NbTaTi2Se8 in Cm was studied in HSE06 hybrid DFT (remark: doubtful: it includes the strain energy of another functional's geometry), where its energy of mixing ΔE_mix (reference states: TiNbSe4 and TiTaSe4, both in space group C2/m) equals -0.976 meV per atom.